Simulation summary

[MS-PBEl] Pt₂SnBi [Pmmn, #59] (remark: doubtful: it includes the strain energy of another functional's geometry): formation energy per atom = -0.45 eV atom⁻¹
[r2SCAN meta-GGA] Al₂B₄PAs₅ [Cm, #8], Si at the As position (site 3 of 5), 1 in every 15 substituted: energy of substitution = 0.57 eV
[r2SCAN+rVV10] tetragonal strontium hafnium oxide, Zr at the Sr position, 1 in every 8 substituted: energy of substitution = 4.44 eV
[r2SCAN meta-GGA] K₂YO₆I [Fm-3m, #225], (110) face, t_film = 5.8 Å: electron affinity (EA) = 3.12 eV
[DFT (PBEsol)] NbMoCN [P-6m2, #187], Ti at the Mo position, 1 in every 8 substituted: density of states within about 0.4 eV of the Fermi energy = 0.388 states/eV per atom
[HISS] Ba₆PdAg₅ [Cmmm, #65], (100) face, t_film = 8.4 Å: computed Eg = 0.00 eV
[HSE06 hybrid DFT] Cs₂ReFBr₅ [I4mm, #107], (100) face, t_film = 11.2 Å (remark: not the ground state): computed Eg = 2.56 eV
[DFT (PBEsol)] MgSc₅Se₆ [C2/m, #12], neutral Se interstitial, calculated in a cell of 36 atoms: density of states within about 0.4 eV of the Fermi energy = 0.482 states/eV per atom
[HSE06 hybrid DFT] V2Ni13 [P-1], (001) surface, 12.3 Å film: density of states within about 0.2 eV of the Fermi energy = 0.582 states/eV per atom
[r2SCAN+rVV10] double perovskite Sr₂ScNbO₆ [P2₁/c, #14]: computed Eg = 3.57 eV
[r2SCAN meta-GGA] ZrNb₃O₆ [R-3, #148], vanadium at the Zr position, 1 in every 4 substituted: unit-cell edge length a = 8.132 Å, c-axis length = 14.45 Å, average distance from the dopant site to its 6 nearest neighbors = 2.044 Å, relative change in mean atomic volume = -1.910 %
[HSEsol] NbMo₂Pt₄Al₄ [Cm, #8], neutral vacant Pt site (next to 2 Al, 2 Mo, 2 Nb and 6 Pt), calculated in a cell of 33 atoms (remark: doubtful: the average over energy may be far from the value at the Fermi level itself, and can even change the other way): density of states within about 0.4 eV of the Fermi energy = 0.412 states/eV per atom
[DFT (PBEsol)] AgMnO₂ [C2/m, #12], (010) face, t_film = 8.6 Å (remark: not the ground state): magnetization M = 1.00 μB/atom
[r2SCAN0] majindeite (Mg₂Mo₃O₈) (remark: doubtful: this method may have relaxed the cell to another structure than the given one): computed maximum gap around the Fermi energy = 2.883 eV, computed ε(lowest unoccupied) − ε(highest occupied) = 2.883 eV
[vdW-DF-C09] WMoS₂Te₂ [Pmm2, #25], Sc at the Mo position (10-fold site), 1 in every 4 substituted: computed ε(lowest unoccupied) − ε(highest occupied) = 0.000 eV
[HSE06 hybrid DFT] Ba₂Ir₃RhGa₁₀ [Cm, #8]: density of states within about 0.4 eV of the Fermi energy = 0.360 states/eV per atom
[WC] Mg₂HgZnSe₄ [I-42m, #121]: cell volume per atom = 25.8 Å3/atom
[r2SCAN meta-GGA] CaGa₄ [I4/mmm, #139], (100) face, t_film = 6.5 Å: average distance from each atom to its closest neighbor = 2.706 Å, slab thickness between the outermost nuclei = 4.625 Å, min. internuclear distance = 2.532 Å
[PET-OMAD-S (machine-learned potential)] Ta₂NbP₃ [R32, #155]: lowest optical phonon frequency at Γ (imaginary shown as negative) = 140.6 cm⁻¹
[r2SCAN meta-GGA] MoGaO₄ [I4₁/a, #88]: cell volume per atom = 9.7 Å3/atom
[r2SCANh] Bi₈Te₉S₃ [Pm, #6]: computed Eg = 1.33 eV
[vdW-DF3-opt2] MgSc₄Ag₅ [P4/mmm, #123], (101) face, t_film = 9.8 Å: density of states within about 0.2 eV of the Fermi energy = 0.998 states/eV per atom
[DFT (PBEsol)] Sc₄GeN₃ [P6₃/mmc, #194], Pb at the Ge position, 1 in every 6 substituted: density of states within about 0.4 eV of the Fermi energy = 0.194 states/eV per atom
[DFT (PBEsol)] Ba4CaTe5, (11-20) film, about 10 Å thick ({110} on the underlying cubic axes), with Sr for the outermost Ba: average distance from each atom to its closest neighbor = 3.201 Å, thickness d from the bottommost to the topmost atom = 7.343 Å, minimum distance d_min from a substitution site to any atom in the rest of the slab = 3.187 Å